Calculated properties

ordered Sc0.5In0.5N in R-3m, neutral In vacancy, 28-atom cell by GGA-PBEsol -> calculated largest E_g near the Fermi energy 1.998 eV, calculated HOMO-LUMO energy gap ΔE_HL 0.000 eV